BAs (111)B with a rhombohedral InSe (0001) overlayer was studied in r²SCAN+rVV10 with HSE06 band edges, where its valence offset (film less substrate) equals -0.31 eV and its conduction offset (film less substrate) equals -0.94 eV.
Within r²SCAN with HSE06 band edges, a K/Si (100) Schottky junction is found to have an electron barrier of 0.61 eV and a hole barrier of 0.51 eV. In the lab, K on Si shows a Schottky barrier for electrons of 0.73 eV ((111) face, 80 K, n-type Si, polycrystalline metal, UHV cleaved, C-V).
Within r2SCAN, interfacial indium impurity on silicon lattice sites, epitaxial NiSi$_{2}$(111) on Si(111), type A (1.95×10¹⁴ cm⁻²) (remark: an idealized interface; this method failed its lab check) is found to have a segregation energy (from the interior of Si) of -0.77 eV, a segregation energy (from the interior of NiSi2) of -0.07 eV, a partition energy (inside NiSi2 less inside Si) of -0.70 eV and a shift of the electron barrier (doped less clean) of 0.04 eV.
Within r²SCAN+rVV10, Pnma MoGe2(101) on F-43m NbFeSb(110) (remark: this method failed a lab check: work of separation) is found to have a work of separation of 2.92 J/m².
Within r²SCAN+rVV10, Nb$_{5}$B$_{6}$ (010)/CaF$_{2}$ (111) (remark: this method failed a lab check: work of separation) is found to have a work of separation of 1.04 J/m².
Within r²SCAN with hybrid band edges, 4H-SiC covered by amorphous Ga$_{0.9}$Y$_{0.1}$O$_{1.5}$ (remark: a learned potential made the glass) is found to have a hole barrier of 2.473 eV.
Within r²SCAN+rVV10 with HSE06 band edges, La$_{2}$GeI$_{2}$ (0001) with a Si (111) overlayer is found to have a valence offset (film less substrate) of -0.11 eV and a conduction offset (film less substrate) of 0.37 eV.
Within r²SCAN+rVV10, Ti$_{3}$B$_{4}$ (001)/Bi$_{12}$SiO$_{20}$ (100) is found to have a shortest distance across of 1.89 Å and an interface dipole of 0.37 eV.
Within HSE06, substitutional Mg on Ge or Si sites at the Ge/Si(001) interface (1.69×10¹⁴ cm⁻²) is found to have an energy relative to the main interface site (in place of Si, in the interior of Si) of 0.99 eV, an energy relative to the main interface site (in place of Ge, in the second atomic layer of Ge) of 0.00 eV and an energy relative to the main interface site (in place of Ge, in the interior of Ge) of -0.07 eV.
Within r²SCAN+rVV10, RbLaSe$_{2}$ (10$\bar{1}$4)/SnF$_{4}$ (001) is found to have a work of separation of 0.38 J/m², a shortest distance across of 2.62 Å and an interface dipole of -2.10 eV.
Within r2SCAN, largely disordered Hf3Os on amorphous Al2O3 with 2 O/nm² between them (remark: a learned potential made the glass) is found to have a work function of the parted electrode of 3.674 eV and a unrelaxed work of separation of 3.932 J/m².
a Re/c-BN (001) Schottky junction was studied in r2SCAN, where its interface energy equals 4.52 J/m².